First-principles data

compound	space group	system	functional	calculated band gap [eV]
W2Mo2CrC5	#6	ordered Amm2 structure with 25% unlike-atom pairs	r²SCAN	0.00